{"formula": "cubic GaAs", "case": "complex formed by a Ga monovacancy and an As-on-Ga antisite defect, charge -1, atom: As with 4 As at 2.49 to 2.51 Å, part of the defect", "xc": "HSE06 ΔSCF on r²SCAN geometries", "remark": "such values missed their lab check; one k-point can split like atoms by about 0.3 eV", "As 3d BE shift vs. pristine crystal [eV]": 1.59}
{"formula": "Al2O3 on cation-terminated In0.5Ga0.5As(001)", "case": "As atom (bonded to 2 Ga at 2.43 to 2.52 Å and 2 In at 2.64 to 2.66 Å; 4.0 Å from the defect's centre; 4.9 Å into the In0.5Ga0.5As from the interface) at an As vacancy (charge +1; 4.8 Å into the In0.5Ga0.5As from the interface) in a stack", "xc": "HSE06 ΔSCF", "remark": "atoms' shifts narrowly missed their lab check; one small model of the interface; the alloy is an ordered stand-in", "E_B(As 3d, with defect) − E_B(As 3d, same atom without defect) [eV]": 0.45}